Calculated properties

BaLaZn2Si2 (space group P-3m1) was studied in PBEsol (remark: without LO-TO splitting), where its highest zone-center phonon equals 308 cm-1. The (100) surface of BaAl2Sn2 (space group P4/nmm) (7.6 Å film) was studied in HSE06, where its calculated band gap equals 0.0 eV. Within r²SCAN, Cu2GeS3 (space group Imm2) is found to have a density of states within about 0.2 eV of the Fermi level of 0.062 states/eV per atom. La substituting for Ti in MoSi2-type Ti2Pd (space group I4/mmm) (25% La) was studied in HLE17, where its density of states within about 0.4 eV of the Fermi level equals 1.314 states/eV per atom. the Sc4Pt2CuZn(11-20) surface (space group R-3m) (6.9 Å slab) was studied in HISS (remark: doubtful: it includes the strain energy of another functional's geometry), where its surface energy equals 1.4 J/m2. A (100)-oriented film of Sr2IrO3 (~7 Å thick, indexed on the ordered crystal's axes, outermost Ir replaced by Cu) was studied in r²SCAN (remark: doubtful), where its spin polarisation near the Fermi level equals -9.69 % and its largest spin moment on one atom equals 0.274 μB. Within PBEsol, the Y3Sc2AlN6(010) surface (space group C2/m) (4.9 Å slab) is found to have a surface energy of 2.7 J/m2. Sr3Bi2O (space group Cmcm) was studied in PBEsol (remark: without LO-TO splitting), where its highest zone-center phonon equals 391 cm-1.